Calculated properties

CdCl2-type nickel chloride in R-3m, 2D sheet, N = 4 layers | DFT-LDA | electron affinity: 5.93 eV
cubic indium arsenide (0 0 1) in Pa-3, 11.1 Å thick | DFT (r2SCAN) | electron affinity: 4.39 eV [lab value: InAs (cubic, F-43m): electron affinity 4.9 eV]